Compound	System	Theory	Remark	Result
a-SiO<sub>2</sub> (4.1 OH/nm²)	reaction O-H* + SiMe3(NHSiMe3) → O-SiMe2(NHSiMe3)* + CH4 (first ligand exchange), simulation cell of area 1.45 nm²	HSE06-D3(BJ)//r2SCAN+rVV10	not checked against measurements; one patch of a glass that a learned potential made	energy of adsorption of the unreacted species (exothermic taken as negative) -1.31 eV; ΔE<sub>rxn</sub> (separated reactants → separated products) -1.91 eV; reaction energy at the best site found, after byproduct desorption and relative to the separated reactants -2.29 eV; E(adsorbed products before desorption) − E(separated reactants) -2.18 eV; energy cost of releasing the product molecule from the surface into the gas phase 0.27 eV
Si(100)-2×1 surface with one OH and one H per dimer and all OH groups aligned on one side of the row	reaction O-H* + MgCp2 → O-Mg(C5H5)* + CpH (first ligand exchange), simulation cell of area 1.18 nm²	RPBE//r2SCAN+rVV10	not checked against measurements; a ligand has slipped in that state	energy of adsorption of the unreacted species (exothermic taken as negative) 0.68 eV
hydroxylated monoclinic HfO<sub>2</sub>(-111) surface with terminal and bridging OH densities of 2.3 and 2.3 nm⁻², respectively	reaction O-MoCl4* + H2O → O-MoCl3(OH)* + HCl (co-reactant's ligand exchange; following O-H* + MoCl5 → O-MoCl4* + HCl; the grafted Mo is bonded to two O of the surface), surface supercell of 1.31 nm²	RPBE//r2SCAN+rVV10	not checked against measurements	precursor-state adsorption energy before reaction (negative = bound) -0.83 eV; ΔE<sub>rxn</sub> from the separated reactants to the separated products 0.40 eV; E(separated products, best site found) − E(separated reactants) -0.08 eV; energy of reaction from isolated reactants to adsorbed products, before any product desorbs 0.31 eV; E<sub>des</sub> (product) 0.08 eV
a-Si<sub>3</sub>N<sub>4</sub> surface model with 4.3 NH<sub>2</sub> sites and 4.3 NH sites per nm²	etch step (*N)2(*NH)Si(NH2) + HF(g) → (*N)2SiF(NH2)···*NH2 (HF adding across the Si-N back bond (to *NH)), at the Si that starts bonded to N at 1.71, N at 1.71, N at 1.81 and N at 1.85 Å, 1.16 nm² cell	HSE06-D3(BJ)//r2SCAN+rVV10	not checked against measurements; one patch of a glass that a learned potential made; one site of one small amorphous model; the surface is metastable, as it has a lower form	adsorption energy of the pre-reaction complex (negative if exothermic) -0.90 eV
Si<sub>0.5</sub>Ge<sub>0.5</sub>(100)(2×1)-H with all dimer atoms singly H-terminated	reaction Si-H* + Hf(NEtMe)4 → Si-Hf(NEtMe)3* + HNEtMe (ligand exchange on a hydrogen-ended surface), surface supercell of 1.22 nm²	HSE06-D3(BJ)//r2SCAN+rVV10	not checked against measurements; one random arrangement of the alloy	precursor-state adsorption energy before reaction (negative = bound) -1.04 eV; ΔE<sub>rxn</sub> from the separated reactants to the separated products -0.46 eV; E(separated products, best site found) − E(separated reactants) -0.61 eV; energy of reaction from isolated reactants to adsorbed products, before any product desorbs -0.86 eV; E<sub>des</sub> (product) 0.40 eV
otherwise Cl-terminated Ge(001)-(2×1)	reaction SiH3CH3(g) → SiH2CH3* + H* (dissociative adsorption) at the two atoms of one dimer (bare Ge and bare Ge), surface supercell of 2.56 nm²	HSE06-D3(BJ)//r2SCAN+rVV10 with a ωB97M-V cluster correction	not checked against measurements	precursor-state adsorption energy before reaction (negative = bound) -1.00 eV; reaction energy from separated reactants to product -1.88 eV